DFT results

antipolar orthorhombic (Pbca) ZrO2 with Ge on 6.25% of the cation sites (clamped to the polar phase's (111) plane at -2% biaxial strain, in its own lowest orientation, one quasi-random Zr30Ge2O64 cell) was studied in LDA (remark: not checked against measurements), where its total energy relative to the ferroelectric orthorhombic (Pca2_1) film equals -13.6 meV per formula unit.

tetragonal (P42/nmc) Hf0.5Zr0.5O2 with Ti on 6.25% of the cation sites (clamped to the polar phase's (001) plane at 0% biaxial strain, in its own lowest orientation, one quasi-random Hf15Zr15Ti2O64 cell) was studied in r2SCAN+rVV10 (remark: this method missed its lab check), where its total energy relative to the ferroelectric orthorhombic (Pca2_1) film equals 41.5 meV per formula unit.

Pbcn-phase HfO2 with Ce substituting 6.25% of the cations (polar-phase (001) in-plane lattice, ε∥ = 0%, this phase in its lowest-energy epitaxial orientation, single quasirandom Hf30Ce2O64 supercell) was studied in r2SCAN+rVV10 (remark: not checked against measurements), where its total energy relative to the ferroelectric orthorhombic (Pca2_1) film equals 81.1 meV per formula unit.

Within r2SCAN, antipolar HfO2, orthorhombic, SG 61 (Pbca) (-1% biaxial strain relative to the polar phase's (101) plane, lowest-energy orientation for this phase) (remark: not checked against measurements) is found to have a total energy relative to the ferroelectric orthorhombic (Pca2_1) film of -20.2 meV per formula unit.